Simulation summary

r²SCAN+rVV10 run on Ni2Cu2RhTa (Imm2) finished: DOS near EF (about ±0.4 eV) = 0.689 states/eV per atom, ΔH_mix relative to TaRhNi4 (F-43m) and TaRhCu4 (F-43m) = 13.91 meV per atom